* YOs₂B₂ in I4/mmm, (001) surface: RPBE DFT-RPBE adsorption energy E_ad of molecularly adsorbed N₂ -0.41 eV
* YCoGa in Pnma, (101) surface: RPBE DFT-RPBE adsorption energy E_ad of molecularly adsorbed N₂ -1.09 eV
* U₄Tc₇Ge₆ in Im3̄m, (211) surface: RPBE DFT-RPBE adsorption energy E_ad of molecularly adsorbed N₂ -0.62 eV
* ScRu₂Sn in Fm3̄m, (110) surface: RPBE DFT-RPBE adsorption energy E_ad of molecularly adsorbed N₂ -1.00 eV
* TiCoP in Pnma, (210) surface: RPBE DFT-RPBE adsorption energy E_ad of molecularly adsorbed N₂ -0.40 eV
* LaThGeSi₃ in Imm2, (112) surface: RPBE DFT-RPBE adsorption energy E_ad of molecularly adsorbed N₂ -0.12 eV
* ScZr₅Ru₈Bi₂ in P4/mmm, (110) surface: RPBE DFT-RPBE adsorption energy E_ad of molecularly adsorbed N₂ -1.14 eV
* LaNi₂Zn₃ in P6/mmm, (101̄0) surface: RPBE DFT-RPBE adsorption energy E_ad of molecularly adsorbed N₂ -0.29 eV
* SmCo₂RuB₂ in Cmmm, (201) surface: RPBE DFT-RPBE adsorption energy E_ad of molecularly adsorbed N₂ -1.01 eV
* La₂NiCu₂ in Cmcm, (010) surface: RPBE DFT-RPBE adsorption energy E_ad of molecularly adsorbed N₂ -0.60 eV
* Nd₂Rh₂Al in Cmce, (010) surface: RPBE DFT-RPBE adsorption energy E_ad of molecularly adsorbed N₂ -0.70 eV
* LaRu₂Si in I4₁/amd, (001) surface: RPBE DFT-RPBE adsorption energy E_ad of molecularly adsorbed N₂ -0.66 eV
* Ce₄FeCo₃Si₄ in P4̄2m, (001) surface: RPBE DFT-RPBE adsorption energy E_ad of molecularly adsorbed N₂ -0.61 eV
* Fe₅Al₄Si in P4/mmm, (105) surface: RPBE DFT-RPBE adsorption energy E_ad of molecularly adsorbed N₂ -0.39 eV
* Sc₃Pt₇Si₄ in C2/m, (112) surface: RPBE DFT-RPBE adsorption energy E_ad of molecularly adsorbed N₂ -0.20 eV
* BaPdSi in P213, (110) surface: RPBE DFT-RPBE adsorption energy E_ad of molecularly adsorbed N₂ -0.09 eV
* YCo3B2 in P6/mmm, (11-21) surface: RPBE DFT-RPBE adsorption energy E_ad of molecularly adsorbed N₂ -1.11 eV
* La2PbBi in I41/amd, (001) surface: RPBE DFT-RPBE adsorption energy E_ad of molecularly adsorbed N₂ -0.51 eV
* TaFeP in Pnma, (210) surface: RPBE DFT-RPBE adsorption energy E_ad of molecularly adsorbed N₂ -0.49 eV
* NdRu₂Si in Cmcm, (010) surface: RPBE DFT-RPBE adsorption energy E_ad of molecularly adsorbed N₂ -0.61 eV
* Ca₃Zn₄ in Immm, (001) surface: RPBE DFT-RPBE adsorption energy E_ad of molecularly adsorbed N₂ -0.16 eV
* Sc₃Ru₄Bi in Im3̄m, (110) surface: RPBE DFT-RPBE adsorption energy E_ad of molecularly adsorbed N₂ -1.38 eV
* La₂GeSi₃ in Imm2, (112) surface: RPBE DFT-RPBE adsorption energy E_ad of molecularly adsorbed N₂ -0.11 eV
* LaRuSi in P4/nmm, (001) surface: RPBE DFT-RPBE adsorption energy E_ad of molecularly adsorbed N₂ -0.39 eV